Simulation summary

At the r²SCAN level, AgPdInO4 [Imma] shows an electron density of states mass of 0.49 m_e, an effective density of conduction states at 300 K of 8.7e+18 per cm³, a distance to the next conduction band of 0.84 eV, a hole mass of 1.8 m_e, a hole density of states mass of 4.2 m_e and an effective density of valence states at 300 K of 2.2e+20 per cm³.